Simulation summary

O(ads) on Ru(10-15) by rev-vdW-DF2 → adsorbate net charge from Bader charge analysis -0.82 e, work function change upon adsorption at one adsorbate per 1.35 nm² 0.20 eV, highest harmonic wavenumber of the adsorbate 553 1/cm
CH3C(CH3)CH3 on Mo/N-terminated β-Mo2N(001) by rev-vdW-DF2 → adsorbate net charge from Bader charge analysis -0.45 e, work function change upon adsorption at one adsorbate per 1.08 nm² -0.20 eV, highest harmonic wavenumber of the adsorbate 3003 1/cm
bis(N,N'-diisopropylacetamidinato)manganese adsorbed on α-cristobalite SiO2(101) with 4.9 single silanols per nm², coverage 0.61 per nm², intact by r²SCAN+rVV10 (remark: at best metastable, as a reacted form is lower in r2SCAN+rVV10) → Q_Bader(adsorbate), net 0.11 e, shift in the local vacuum level above the surface upon adsorption -0.59 eV, absolute net spin population of the adsorbate from Hirshfeld analysis 4.93 Bohr magnetons
RhCl(PF3)2 adsorbed on Rh(111) with a precoverage of 3.8 NH nm⁻², 1.57 nm² cell by rev-vdW-DF2 (remark: it may split as it lands) → adsorbate net charge from Bader charge analysis -0.49 e, work-function difference between the surface with and without the adsorbate 0.67 eV, highest harmonic wavenumber of the adsorbate 826 1/cm
Me2AlCl adsorbed on the Si(100)-(2×1) surface with each dimer atom capped by one Br, coverage 0.85 per nm², intact by r²SCAN+rVV10 (remark: at best metastable, as a reacted form is lower in r2SCAN+rVV10) → Q_Bader(adsorbate), net 0.00 e, shift in the local vacuum level above the surface upon adsorption 0.22 eV
Si2* on Al/Co-terminated CoAl(110) by rev-vdW-DF2 → adsorbate net charge from Bader charge analysis -0.10 e, work function change upon adsorption at one adsorbate per 0.91 nm² 0.04 eV, highest harmonic wavenumber of the adsorbate 302 1/cm
adsorbed NH2NH on the iridium (111) surface already bearing 1.9 methylcyclopentadienyl groups per square nanometer, 1.61 nm² cell by rev-vdW-DF2 → adsorbate net charge from Bader charge analysis -0.18 e, work-function difference between the surface with and without the adsorbate -0.50 eV, highest harmonic wavenumber of the adsorbate 3350 1/cm
HN(CH3)2 adsorbed on Si-terminated tetragonal MoSi2(112) precovered with 2.4 N(CH3)2 per nm², 1.24 nm² cell by rev-vdW-DF2 → adsorbate net charge from Bader charge analysis -0.02 e, work-function difference between the surface with and without the adsorbate -0.64 eV, highest harmonic wavenumber of the adsorbate 3317 1/cm
Mo(CH2CHCH2) adsorbed on Mo(321) by rev-vdW-DF2 → adsorbate net charge from Bader charge analysis -0.78 e, work function change upon adsorption at one adsorbate per 1.11 nm² -0.39 eV, highest harmonic wavenumber of the adsorbate 3065 1/cm
CH3C* on Al-terminated RuAl(100) by rev-vdW-DF2 → adsorbate net charge from Bader charge analysis -1.70 e, work function change upon adsorption at one adsorbate per 1.07 nm² 0.17 eV, highest harmonic wavenumber of the adsorbate 2923 1/cm
SiCl4 on free-standing single-layer h-BN, coverage 0.74 per nm², intact by r²SCAN+rVV10 → Q_Bader(adsorbate), net 0.00 e, shift in the local vacuum level above the surface upon adsorption -0.01 eV
TiH(NH)F* on N/Ti-terminated TiN(100) by rev-vdW-DF2 → adsorbate net charge from Bader charge analysis -0.49 e, work function change upon adsorption at one adsorbate per 1.07 nm² 0.31 eV, highest harmonic wavenumber of the adsorbate 3439 1/cm
tricarbonyl(2,3-dimethylbutadiene)ruthenium adsorbed on bare W(110), coverage 0.88 per nm², intact by r²SCAN+rVV10 (remark: at best metastable, as a reacted form is lower in r2SCAN+rVV10) → Q_Bader(adsorbate), net -3.25 e, ΔΦ_ads -0.94 eV
AlCl3 on chlorinated monoclinic HfO2(-111) with 2.3 terminal and 6.9 bridging Cl per nm², coverage 0.76 per nm², intact by r²SCAN+rVV10 → Q_Bader(adsorbate), net 0.00 e, shift in the local vacuum level above the surface upon adsorption 0.98 eV
tricarbonyl(1,3-cyclohexadiene)ruthenium adsorbed on diamond(100)-(2×1), with one H on each dimer atom, coverage 0.99 per nm², intact by r²SCAN+rVV10 → Q_Bader(adsorbate), net -0.02 e, shift in the local vacuum level above the surface upon adsorption 0.07 eV
Mo(CO)6 on the (0001) face of β-Si3N4 with surface densities of 6.0 nm⁻² F and 6.0 nm⁻² NH, coverage 0.67 per nm², intact by r²SCAN+rVV10 → Q_Bader(adsorbate), net 0.01 e, shift in the local vacuum level above the surface upon adsorption -0.10 eV
BN(C(CH3)(NCH3))(CH3) on Cu(111) by rev-vdW-DF2 → adsorbate net charge from Bader charge analysis -0.03 e, work function change upon adsorption at one adsorbate per 0.9 nm² -1.77 eV, highest harmonic wavenumber of the adsorbate 3080 1/cm